1. low-density non-crystalline InGaZnO$_{4}$ (mass density 4.75 g/cm³), O atom (bonded to 2 In and 2 Zn; 2.89 Å from the defect) at interstitial H (charge +1; as a hydroxyl; nearest metals In at 2.6 Å, In at 2.7 Å, Zn at 3.0 Å, Zn at 3.6 Å and Zn at 3.8 Å): HSE06 on r2SCAN geometries (remark: such values missed their lab check; a learned potential made the glass) ¹⁷O quadrupolar coupling constant C_Q 2.68 MHz